DFT results

We ran HSE06 + spin-orbit coupling on electrons in the conduction band of AgBiW2O8 (C2/m, #12) and found that its max. power factor/τ (T = 300 K) is 6.3 ×10¹⁰ W/(m K² s), its max. power factor/τ (T = 600 K) is 15 ×10¹⁰ W/(m K² s) and its max. power factor/τ (T = 900 K) is 20 ×10¹⁰ W/(m K² s).
When K2SnSe3 (P-1, #2) is calculated with r2SCAN+rVV10, the volume per atom is 32.5 Å³/atom.
We ran r2SCAN+rVV10 on ScInTe3 (Cmc2_1, #36) (remark: without LO-TO splitting) and found that its highest-frequency Γ mode without LO–TO splitting is 234 cm⁻¹.
We ran HSE06 + spin-orbit coupling on rhombohedral BiI3 (R-3, #148) and found that its Seebeck coefficient S (undoped, DOS scattering, 900 K) is -937 μV/K.
We ran r2SCAN+rVV10 on Sr2MgBi2 (Cmc21) and found that its √⟨u²⟩ per Cartesian component for Sr at 0 K is 0.048 Å, its √⟨u²⟩ per Cartesian component for Mg at 0 K is 0.063 Å and its √⟨u²⟩ per Cartesian component for Bi at 0 K is 0.038 Å.
We ran r2SCAN+U on Ga2AlCrO6 (R3, #146) (at 300 K) and found that its median free path ℓ of the phonons that carry heat is 80 nm, its thermal-conductivity-weighted median phonon group velocity is 4.6 km s⁻¹ and its κ-weighted median phonon relaxation time is 15 ps.
We ran DFT (r2SCAN) on SrPdAs (P6_3/mmc, #194) and found that its pressure coefficient of the highest-frequency mode is 4.8 cm-1/GPa, its Grüneisen parameter of the highest-frequency mode is 1.46, its lowest mode Grüneisen constant from 50 cm-1 upwards is 0.1 and its bulk modulus (K) is 67 GPa.
When holes in AgZn2InS4 (I-42m) is calculated with HSE06 + spin-orbit coupling, the Seebeck coefficient (1e+18 cm⁻³ doping, 900 K) is 752 μV/K, the Seebeck coefficient (1e+19 cm⁻³ doping, 900 K) is 554 μV/K, the Seebeck coefficient (1e+20 cm⁻³ doping, 900 K) is 358 μV/K and the Seebeck coefficient (1e+21 cm⁻³ doping, 900 K) is 180 μV/K.